Compound, Space group, Case, Functional, Result
ZrNbC2, P4/mmm, -, revTPSS, electronic density of states near the Fermi level (within about 0.2 eV) 0.310 states/eV per atom; avg. Fermi velocity v_F 6.748 10⁵ m/s
Ag2CuSn, P2_1/m, under biaxial strain of -1.5% in the (010) plane, r²SCAN, longest Sn–X distance (X = first-shell neighbor) 3.247 Å; strain along the (010) plane normal 1.710 %